formula  symmetry  system  method  remark  result
clean W(110)  -  surface W atom (bonded to H and 10 W, and to Ge of the adsorbate; level with the adsorbate-free surface's top heavy atom; one of 3 alike) beside reacted GeH4 (split into GeH (on W) and 3 × H (on W)), coverage 0.88 × 10¹⁴ cm⁻²  r2SCAN ΔSCF on r2SCAN+rVV10 geometries  its lab check passed, but had no case like this; other products may be lower  W 4f7/2 binding energy (referenced to the Fermi level, calibrated to one measured line) 31.17 eV; binding energy offset of the tungsten 4f7/2 photoemission peak from the substrate's own peak -0.22 eV; W 4f7/2 XPS shift due to initial-state effects, measured from the substrate's own peak -0.10 eV; final-state contribution to the W 4f7/2 core-level shift relative to the substrate peak -0.12 eV
bare W(110) versus amorphous Si3N4 with surface densities of 4.3 nm⁻² NH2 and 4.3 nm⁻² NH  -  initial uptake of Si2Cl6 after the inhibitor aniline (100 Pa; a layer with a one-molecule gap in each cell wherever it stays), at 10 Pa precursor  transition-state theory on rev-vdW-DF2//r2SCAN+rVV10 (no better than guessing on published processes)  this method missed its lab check on sticking probabilities; first steps on ideal surfaces, not a film's selectivity; one patch of a glass that a learned potential made; the slab has a lower form; this approach missed its lab check on selectivity; uptake on W(110) may be too high  log10 uptake rate on W(110) minus log10 uptake rate on Si3N4 at 250 °C 2.5; log10 uptake rate on W(110) minus log10 uptake rate on Si3N4 at 400 °C 3.4; log10 uptake rate on W(110) minus log10 uptake rate on Si3N4 at 550 °C 3.9
amorphous InGaZnO4 cooled from the melt at 3 K/ps  -  In atom (bonded to 5 O at 2.03 to 2.27 Å), defect-free, melt-quenched sample 5  r2SCAN with semicore states  such values missed their lab check, which had only other elements; a learned potential made the glass  quadrupole coupling constant C_Q of ¹¹⁵In 160 MHz
planar-constrained hexagonal h-ZnO with 4.17% of the cations replaced by Sr  -  relaxed lattice parameters and positions (zero stress), one Zn46Sr2O48 SQS, no configurational averaging  r2SCAN+rVV10  -  effective number of nearest neighbors of Zn 4.3; mean bond length at Zn sites 2.023 angstrom; effective number of nearest neighbors of Sr 4.9; mean bond length at Sr sites 2.331 angstrom; effective number of nearest neighbors of O 4.2; mean bond length at O sites 2.027 angstrom
gas-phase dissociative ionization e⁻ + Ga(SiMe3)Cl2 → GaCl2 + SiMe3⁺ + 2 e⁻  -  -  B2GP-PLYP-D3(BJ)//ωB97X-D3(BJ)  not checked against measurements  0 K thermochemical threshold energy 9.34 eV
gas-phase reaction PEt2 → PEt + Et  -  -  ωB97M-V//PBE0-D3(BJ)  -  enthalpy of bond dissociation at 298 K 280.9 kJ mol⁻¹; reaction Gibbs energy, ΔrG, at T = 298 K and p = 1 bar 225 kJ mol⁻¹; reaction Gibbs energy, ΔrG, at T = 500 K and p = 1 bar 185 kJ mol⁻¹; reaction Gibbs energy, ΔrG, at T = 700 K and p = 1 bar 145 kJ mol⁻¹
one F atom replacing one O atom in amorphous In-Ga-Zn oxide (In:Ga:Zn atomic ratio 1:1:2)  -  O site, originally CN = 3 with r(O–Ga) = 1.80, 1.88 Å and r(O–Zn) = 1.96 Å  HSE06 (relaxed in HSE06)  a learned potential made the glass; not checked against measurements; one site in one model  reaction energy Er for occupying the vacant O site from ½F2 (charge state going from 0 to +1, electron chemical potential at the CBM, negative if downhill) -3.88 eV; reaction energy Er for occupying the vacant O site from ½F2 (charge state going from +2 to +1, electron chemical potential at the CBM, negative if downhill) -4.04 eV
XeF2 adsorbed on amorphous SiO2 with 4.1 OH per nm²  -  coverage 0.69 per nm², reacted: split into XeF (on O) and F (on Si), 1 Xe-F bond opened  RPBE-D3//r2SCAN+rVV10  the same calculation in r2SCAN+rVV10 missed its lab check; one small patch, and a learned potential made the glass; the surface is metastable, as it has a lower form; other products may be lower  reactive adsorption energy from the gas (negative if exothermic) -0.97 eV
gas-phase transition state leading from Si(OCH3)3(CH2CH2CH3) + Si(NH2)4 to Si(NH2)(OCH3)2(CH2CH2CH3) + Si(NH2)3(OCH3)  -  singlet path, step 2 of 2; second reactant: a molecular model of an amino group; surface modeled: silicon nitride  ωB97X-D3(BJ)  -  Si–O separation for the bond that undergoes scission in the reaction 2.63 angstrom; Mayer bond order (MBO) of the Si–O bond cleaved during the reaction 0.10; Si–N separation for the bond that undergoes scission in the reaction 2.13 angstrom; Mayer bond order (MBO) of the Si–N bond cleaved during the reaction 0.48; r(Si–N) for the bond made in the reaction 1.77 angstrom; MBO(Si–N) for the bond formed during the reaction 1.02
monoclinic hafnia  P21/c, #14  Au at the Hf position, minimum-energy configuration at every charge state  hybrid DFT (HSE06)  not checked against measurements  ΔEf (q = -1, EF = E_VBM) at a hydrostatic volume change ΔV/V0 = -1.5% 88 meV; ΔEf (q = -1, EF = E_VBM) at a hydrostatic volume change ΔV/V0 = +1.5% -97 meV; ΔE_form (-2% biaxial strain, (001) plane, q = -1, EF at VBM) 373 meV; ΔE_form (+2% biaxial strain, (001) plane, q = -1, EF at VBM) -295 meV; strain-induced shift in formation energy for charge state q = -1 with EF at the valence band maximum, uniaxial stress along [100], ε = -1% 26 meV; strain-induced shift in formation energy for charge state q = -1 with EF at the valence band maximum, uniaxial stress along [100], ε = +1% -38 meV
free-standing Hf0.5Zr0.5O2 slab (parent phase: monoclinic P21/c, orientation: (001), cation layers: 2)  -  ordering: alternating Hf/Zr planes, in-plane lattice: relaxed, areas: as cut, adsorbates: none  one-shot HSE06 on r2SCAN+rVV10 orbitals and geometries  not checked against measurements  E(parent bulk) − E(monoclinic P21/c bulk) 0.1 meV per cation
fluorinated alpha-Al2O3(0001), 10.2 F/nm²  -  reaction Al(acac)* + F* + Hacac(g) → Al(acac)2* + HF(g) at a top Al atom (originally bonded to 3 F and 3 O), reconstructed surface, 1.37 nm² cell  rev-vdW-DF2//r2SCAN+rVV10  not checked against measurements; crowded by its periodic images; the starting site has a lower form; the surface has many rebuilt forms, and lower ones may exist  ΔE_uptake of the ligand -0.43 eV
β-gallium(III) oxide  -  Li at the Ga position, 4i lattice site, nearest-neighbour shell of 4 O atoms, mean separation 1.85 Å  DD-RSH-CAM  this charge state isn't settled  Li–O nearest-neighbour bond length for charge 0 1.86 angstrom; off-centre displacement of the Li atom at charge 0 0.18 angstrom; Li–O nearest-neighbour bond length for charge -1 1.85 angstrom; off-centre displacement of the Li atom at charge -1 0.18 angstrom; Li–O nearest-neighbour bond length for charge -2 1.88 angstrom; off-centre displacement of the Li atom at charge -2 0.03 angstrom
O vacancy holding two H in amorphous In-Zn oxide (In:Zn = 2:1)  -  -  hybrid DFT (HSE06)  a learned potential made the glass; not checked against measurements; the RPA puts such levels lower in energy  standard deviation of the (+2/0) charge transition level over sites 0.10 eV; standard deviation of the (+2/0) charge transition level over sites, after any downhill hop in each charge state 0.17 eV
gas-phase reaction [InF]2 → 2 InF  -  -  CCSD(T)//PBE0-D3(BJ)  -  dissociation enthalpy at 298 K 134.5 kJ mol⁻¹
the product complex of the gas-phase silylation InF3 + SiH4 → In(SiH3)F2 + HF  -  singlet  r2SCAN-D4//ωB97X-D3(BJ)  not checked against measurements  ΔH_298 with respect to the isolated reactants -87.3 kJ mol⁻¹
amorphous oxide of In and Zn in the atomic ratio 1:1  -  O atom (of a hydroxyl; neighbours In at 2.27 Å (which has 6 O), In at 2.31 Å (5 O), In at 2.41 Å (5 O); H at 0.979 Å; 0.98 Å from the defect) at interstitial H (charge -1; as a hydroxyl; nearest metals In at 2.6 Å, In at 2.7 Å, In at 2.7 Å, Zn at 2.9 Å and Zn at 3.1 Å)  r2SCAN ΔSCF  a learned potential made the glass; metals trap two of the electrons, and in HSE06 such forms are almost never as stable as charge +1; includes a lasting rearrangement of the glass; without the cell's charged background, about 0.2 eV higher per unit of positive charge  oxygen 1s core-level binding energy minus its mean value in the film without defects 1.62 eV
third transition state in the aqueous cleavage of the Ge-O bond of Ge(OH)F2-OGe(OH)3 (a cluster model of GeO2) by F⁻  -  3 further explicit waters, etchant at 1 mol/L, associative path; at this point: 3 H transfers  ωB97M-V/SMD//B3LYP-D4  -  Wiberg bond index of the Ge–O bond to the leaving group 0.51; IAO net charge q(Ge) of the central atom 1.77 e; leaving O atom charge (IAO) -0.92 e
the fourth intermediate in the aqueous cleavage of the Si-N bond of Si(NH2)2(OH)-NHSiH3 (a cluster model of silicon nitride) by water  -  3 further explicit waters, in pure water, associative path; at this point: adduct  B3LYP-D4/C-PCM  -  Si-N bond distance (bond to the leaving group) 2.057 angstrom
Mo(110), with half a layer of O in threefold hollows (2×1)  -  O atom (in CO; bonded to C) of reacted W(CO)6 (split into C5O5W (on Mo and O) and CO (on Mo)), coverage 0.89 per nm²  r2SCAN+rVV10  other products may be lower  internuclear distance of the oxygen-carbon bond 1.17 angstrom; height z (z = 0 at the top heavy atom of the adsorbate-free surface) 1.6 angstrom
elementary step RhF2* + * → RhF* + F* on Rh(111)  -  -  rev-vdW-DF2  this method puts whole depositions too far uphill  energy of reaction with all species adsorbed separately 0.21 eV
interstitial O in a non-crystalline In-Ga-Zn mixed oxide (In:Ga:Zn = 1:3:6 by moles of metal)  -  site that forms a peroxide in charge state 0, with O–Zn bond lengths of 1.96 and 1.98 Å for one O and 2.01 and 2.07 Å for the other, EF at the CBM, referenced to ½O2  hybrid DFT (HSE06)  a learned potential made the glass; not checked against measurements, and a related check on crystals missed; a single hole may be bound too weakly; one site in one model  energy required to form the defect in charge state -1 0.01 eV
sulfur substituted for silicon at the coincidence interface between silicon-terminated CoSi2(111) and titanium (0001)  -  substituting on the most open Si site, one solute atom per 0.86 nm², matched at 7:12 surface cells, rotated by 10.9°, Ti strained by -2.2% and -2.2%  DFT (r2SCAN)  not checked against measurements; an idealized interface, with no sites tried inside the Ti; the partner has distorted; the host has moments that may be an artifact; the interface was relaxed in a higher electronic state  E_seg vs. substitutional solute in bulk CoSi2 (E_seg < 0: segregation favored) 0.34 eV
gas-phase dissociation BMe2Cl⁻ → BMeCl + CH3⁻  -  -  ωB97M-V//ωB97X-D3(BJ)  not checked against measurements; the ion is at best metastable  fragmentation energy at 0 K 4.02 eV
gas-phase reaction SiI3OC(CH3)(CHC(CH3)(O)) → SiI2OC(CH3)(CHC(CH3)(O)) + I  -  -  a collision-limit estimate on CCSD(T)//PBE0-D3(BJ) with Lindemann falloff  not checked against measurements  log10 of an upper bound on the rate constant in s⁻¹ at 300 °C, in 100 Pa of N2 4.8
Si(111), with one CH3 on each top Si atom  -  recoil ejection of H from the surface, kick along the outward normal to the H atom, which has 1 H-C bond to the surface and is outermost, 1.15 nm² cell at 0 K, one trajectory after a recoil of 5.272 eV  r2SCAN molecular dynamics  -  vertical rise Δz of H at 1.75 fs 0.54 angstrom; vertical rise Δz of H at 3.84 fs 1.05 angstrom; vertical rise Δz of H at 6.77 fs 1.53 angstrom; vertical rise Δz of H at 13.08 fs 2.03 angstrom; vertical rise Δz of H at 27.53 fs 2.53 angstrom
anatase-phase TiO2 in which 2 Ga and 2 Ta replace Ti atoms in a cell of 8 formula units  -  most stable configuration found, cell and ions fully relaxed, C2/m symmetry, ideal anatase axes (a ≤ b)  DFT (PBEsol)  the same calculation in r2SCAN+rVV10 missed its lab check  soft phonon frequency for polarization along a 131 cm^-1; soft-mode wavenumber along b 183 cm^-1; c-axis soft-mode frequency 315 cm^-1; fractional soft-mode contribution to ε_ion along a 0.20; fraction of the b-axis ionic permittivity due to the soft mode 0.10; Δε_soft/ε_ion along c 0.14
H-terminated Si0.5Ge0.5(100)-(2×1) (one H per dimer atom)  -  gain peak (mostly the symmetric C-H stretch of CH3 bonded to N) in the infrared difference spectrum (after less before, reacting groups only, field normal to the surface, 20 cm-1 line width) of the step Si-H* + Hf(NMe2)4 → Si-Hf(NMe2)3* + HNMe2, in-plane cell area of 1.2 nm²  r2SCAN+rVV10  not checked against measurements; this method's intensities are noisy on Si and Ge, and weak ones by twofold or more; one random arrangement of the alloy; the product may have lower forms  IR intensity increase ΔI per cell, as one line of the same peak height 58 km/mol
Cu occupying Mo sites at the coincidence-lattice interface of tetragonal MoSi2(110) against Ti-terminated TiN(111)  -  1 solute per 0.71 nm², 4:9 surface unit cell match, twist angle 0.1°, TiN strain 0.9% and 0.6%  DFT (r2SCAN)  not checked against measurements; an idealized interface, with no sites tried inside the TiN  impurity segregation energy at the most favourable site with respect to a substitutional lattice site in bulk MoSi2 (negative = exothermic) -2.33 eV
the reaction Zn(C2H5)F* → Zn(C2H5)* + F* on Ir(111)  -  -  harmonic transition-state theory on optB88-vdW//rev-vdW-DF2  the same calculation in rev-vdW-DF2 missed its lab check on barriers; no saddle was found on the path  log10 of the rate constant of the forward reaction in s⁻¹ at 200 °C 10.8; log10 of the rate constant of the forward reaction in s⁻¹ at 300 °C 11.3; log10 of the rate constant of the forward reaction in s⁻¹ at 400 °C 11.7; log10 of the reactive sticking probability at 300 °C 0.0
elementary step SiN(C(CH3)(NCH3))(CH3)* → Si* + Me-amd* over Ru(10-15)  -  Me-amd: N,N'-dimethylacetamidinate  RPBE//rev-vdW-DF2  not checked against measurements  energy of reaction with all species adsorbed separately -0.19 eV
gaseous CHF2CF2CF2  -  -  ωB97M-V//ωB97X-D3(BJ)  not checked against measurements  adiabatic ionization energy 8.77 eV